r2SCAN+rVV10 predicts that a neutral Cu vacancy in Sr2Cu3Al6 [P31m] (33-atom cell) has a D(E) averaged from about 0.4 eV below to about 0.4 eV above EF of 0.409 states/eV per atom.
r2SCAN+SOC gives Ta substituting for Ti in Ti2CrZn [P4/mmm] (1 in 16) a D(E) averaged from about 0.4 eV below to about 0.4 eV above EF of 0.940 states/eV per atom.
MVS gives a neutral O vacancy (site 2 of 3) in Pb2HfNbO6 [I4mm] (30-atom cell) a D(E) averaged from about 0.4 eV below to about 0.4 eV above EF of 0.339 states/eV per atom.
r2SCAN meta-GGA predicts that bismuth substituting for germanium (site 1 of 2) in Y8Ge5Te [I-4, No. 82] (on 1 of 10 sublattice sites) has a D(E) averaged from about 0.4 eV below to about 0.4 eV above EF of 0.708 states/eV per atom.
optB86b-vdW gives neutral arsenic on the indium site (next to 6 As) in In3As2Sb [P-3m1, No. 164] (24 atoms/cell) a D(E) averaged from about 0.4 eV below to about 0.4 eV above EF of 0.455 states/eV per atom.
AM05 gives a neutral Cu vacancy in AgCu2 [I4/mmm] (27-atom cell) a D(E) averaged from about 0.4 eV below to about 0.4 eV above EF of 0.281 states/eV per atom.
DFT-LDA gives neutral platinum on the iron site (site 2 of 3) in Fe5Pt4Pd [C2/m, No. 12] (30 atoms/cell) a D(E) averaged from about 0.4 eV below to about 0.4 eV above EF of 0.840 states/eV per atom, a spin polarization P close to the Fermi level of -35.39 %, a total magnetic moment per cell of 45.64 μB and a maximum local spin moment of 2.871 μB.
GGA-PBEsol gives palladium substituting for copper in RbCuTe3 [C2/c, No. 15] (on 1 of 6 sublattice sites) a D(E) averaged from about 0.4 eV below to about 0.4 eV above EF of 0.401 states/eV per atom.
HSE06 hybrid DFT predicts that Mo substituting for Ti (next to 3 Ni and 11 Ti) in Ti13Ni2 [P-1] (3.85% Mo) has a D(E) averaged from about 0.4 eV below to about 0.4 eV above EF of 0.700 states/eV per atom.
GGA-PBEsol predicts that a neutral vacancy on the magnesium sublattice in MgCu2 [P63/mmc, No. 194] (36 atoms/cell) has a D(E) averaged from about 0.4 eV below to about 0.4 eV above EF of 0.380 states/eV per atom.
HSE06 hybrid DFT gives indium substituting for yttrium in YB4 [P4/mbm, No. 127] (on 1 of 8 sublattice sites) a D(E) averaged from about 0.4 eV below to about 0.4 eV above EF of 0.106 states/eV per atom.
GGA-PBEsol gives a neutral Au vacancy (next to 1 Au, 1 In and 6 Sn) in AuCuInSn3 [P3m1] (36-atom cell) a D(E) averaged from about 0.4 eV below to about 0.4 eV above EF of 0.416 states/eV per atom.
r2SCAN meta-GGA gives Ag2Cu3 [P4/nmm] a D(E) averaged from about 0.4 eV below to about 0.4 eV above EF of 0.285 states/eV per atom.
GGA-PBEsol gives ScNiGa4 [P21/m, No. 11] a D(E) averaged from about 0.4 eV below to about 0.4 eV above EF of 0.302 states/eV per atom.
r2SCAN meta-GGA gives neutral lanthanum on the palladium site in La3Pd [Cmcm, No. 63] (24 atoms/cell) a D(E) averaged from about 0.4 eV below to about 0.4 eV above EF of 1.229 states/eV per atom.
optB88-vdW predicts that Sn substituting for Si in Pd4Si [Fdd2] (1 in 6) has a D(E) averaged from about 0.4 eV below to about 0.4 eV above EF of 0.486 states/eV per atom.
SCAN+rVV10 predicts that lutetium substituting for scandium (next to 5 As and 1 Te) in Sc4As3Te [Cmmm, No. 65] (on 1 of 16 sublattice sites) has a D(E) averaged from about 0.4 eV below to about 0.4 eV above EF of 0.285 states/eV per atom.
HISS predicts that lead substituting for gallium (3-fold site) in Ba2Sr3InGa5 [P-6m2, No. 187] (on 1 of 20 sublattice sites) has a D(E) averaged from about 0.4 eV below to about 0.4 eV above EF of 0.482 states/eV per atom.
r2SCAN meta-GGA predicts that a neutral vacancy on the germanium sublattice in LaCoGe [P4/nmm, No. 129] (24 atoms/cell) has a D(E) averaged from about 0.4 eV below to about 0.4 eV above EF of 0.822 states/eV per atom, a spin polarization P close to the Fermi level of -0.39 %, a total magnetic moment per cell of 5.028 μB and a maximum local spin moment of 0.780 μB.
r2SCAN+rVV10 predicts that aluminum substituting for iron in CuAl2-type FeGe2 (on 1 of 8 sublattice sites) has a D(E) averaged from about 0.4 eV below to about 0.4 eV above EF of 0.349 states/eV per atom, a spin polarization P close to the Fermi level of 4.82 %, a total magnetic moment per cell of 11.13 μB and a maximum local spin moment of 2.258 μB.
HSE06 hybrid DFT predicts that CuCd6InO8 [P-42m] has a D(E) averaged from about 0.4 eV below to about 0.4 eV above EF of 0.124 states/eV per atom, a spin polarization P close to the Fermi level of -48.15 % and a maximum local spin moment of 0.689 μB.
DFT-LDA gives Sc5PS4 [Immm, No. 71] a D(E) averaged from about 0.4 eV below to about 0.4 eV above EF of 0.492 states/eV per atom.
r2SCAN+rVV10 gives titanium substituting for zirconium in ZrAu2Al [Fm-3m, No. 225] (on 1 of 8 sublattice sites) a D(E) averaged from about 0.4 eV below to about 0.4 eV above EF of 0.346 states/eV per atom.
GGA-PBEsol gives Sr3BiO6 [R-3] a D(E) averaged from about 0.4 eV below to about 0.4 eV above EF of 0.926 states/eV per atom.
r2SCAN meta-GGA gives gallium substituting for cobalt (next to 7 Si) in Ru3Co5Si8 [R3, No. 146] (on 1 of 10 sublattice sites) a D(E) averaged from about 0.4 eV below to about 0.4 eV above EF of 0.346 states/eV per atom, a spin polarization P close to the Fermi level of -26.63 %, a total magnetic moment per cell of 2.26 μB and a maximum local spin moment of 0.612 μB.
SCAN gives silver substituting for platinum (site 1 of 2) in Ti6Pt7Al16 [Fm-3m, No. 225] (on 1 of 7 sublattice sites) a D(E) averaged from about 0.4 eV below to about 0.4 eV above EF of 0.318 states/eV per atom.
r2SCAN-L predicts that lutetium substituting for silver in α′-Ag3In [Pm-3m, No. 221] (on 1 of 24 sublattice sites) (remark: doubtful) has a D(E) averaged from about 0.4 eV below to about 0.4 eV above EF of 0.332 states/eV per atom.
r2SCAN+SOC gives arsenic substituting for phosphorus (3-fold site) in RhNiP [P31m, No. 157] (on 1 of 9 sublattice sites) a D(E) averaged from about 0.4 eV below to about 0.4 eV above EF of 0.424 states/eV per atom.
HSE06 hybrid DFT gives a neutral vacancy on the hafnium sublattice in HfZrRuRh [F-43m, No. 216] (32 atoms/cell) a D(E) averaged from about 0.4 eV below to about 0.4 eV above EF of 0.538 states/eV per atom.
r2SCAN+rVV10 predicts that a neutral Ni vacancy (site 5 of 5) in CrNi14Cu [P4/mmm] (32-atom cell) has a D(E) averaged from about 0.4 eV below to about 0.4 eV above EF of 1.160 states/eV per atom, a spin polarization P close to the Fermi level of -46.14 %, a total magnetic moment per cell of 23.35 μB and a maximum local spin moment of 2.765 μB.
r2SCAN meta-GGA predicts that a neutral H interstitial in TiHf5C5N [P2/m] (24-atom cell) has a D(E) averaged from about 0.4 eV below to about 0.4 eV above EF of 0.162 states/eV per atom.
OFR2 predicts that a neutral vacancy on the germanium sublattice (site 1 of 3) in Sn7Ge3Si4 [P1, No. 1] (42 atoms/cell) (remark: doubtful: a label or description may not fit the structure that was computed) has a D(E) averaged from about 0.4 eV below to about 0.4 eV above EF of 0.234 states/eV per atom.